| Compound | Space group | System | expt. | Method | Remark | Result |
|---|---|---|---|---|---|---|
| NiAl | C2/m | - | NiAl (B2, Pm-3m): density = 5.9 g/cm³ (approximate) | r2SCAN | - | mass per unit volume 5.965 g cm⁻³; nearest-neighbor distance averaged over all atoms 2.439 angstrom; a-axis lattice constant 8.703 angstrom; unit cell dimension b 2.834 angstrom; unit cell dimension c 4.052 angstrom; interaxial angle β in the conventional cell 107.3 ° |
| SrMgInAl2 | Imm2 | - | - | SevenNet-l3i5 (machine-learned potential) | - | lowest zone-centre optic mode frequency (negative when imaginary) 73.28 cm⁻¹ |
| Ru$_2$MoTi$_3$ | P4/mmm | - | - | PET-OMat-S (machine-learned potential) | - | K$_0$ 195 GPa |
| PbZrTeSe$_6$ | Cm | - | - | MACE-MPA-0 (machine-learned potential) | - | arithmetic mean of the Voigt and Reuss shear moduli 7.25 GPa; modulus of elasticity (Hill average) 18.51 GPa; maximum phonon frequency at Γ (simulation cell) 201.3 cm⁻¹; Poisson's ratio from the Hill-averaged bulk and shear moduli 0.277; longitudinal wave velocity of the polycrystalline aggregate 2.053 km s⁻¹; shear sound speed (polycrystalline) 1.141 km s⁻¹ |
| MoNbN | P4/nmm | biaxially strained by +2% in the (001) plane | - | HSE06 | - | atomic volume 12.5 Å³/atom |
| Al$_5$PtCu$_4$ | P4/mmm | - | - | r2SCAN | - | mass per unit volume 7.314 g cm⁻³; nearest-neighbor distance averaged over all atoms 2.573 angstrom; a-axis lattice constant 3.041 angstrom; unit cell dimension c 14.35 angstrom; Cu-site bond length averaged over the 8 nearest neighbours 2.574 angstrom |
| RbAg$_2$PS$_4$ | I$\bar{4}$2m | - | - | PBEsol | - | ε(0) 9.6 |
| Zn$_5$S$_3$SeTe | R3m | biaxially strained by +1.5% in the (10$\bar{1}$0) plane | - | HSE06 | - | computed smallest valence-to-conduction band gap at the same k-point 0.960 eV; strain energy 3.693 meV atom⁻¹; average in-plane stress (tensile positive) 1.745 GPa |
| AuRbS | Cmcm | keeping the CsAuS lattice | - | HSE06 | - | computed electronic band gap 2.77 eV |
| Cs2HfF6 | Fm-3m | - | - | r2SCAN | - | effective mass of electrons 0.49 m₀ |
| InY$_3$N | Pm$\bar{3}$m | - | - | AM05 | - | ΔH$_f$ -1.17 eV/atom |
| Zn$_4$Mg$_3$Se$_7$ | R3m | - | - | r2SCAN | without LO-TO splitting | maximum zone-center phonon frequency (no LO-TO splitting) 340 cm⁻¹ |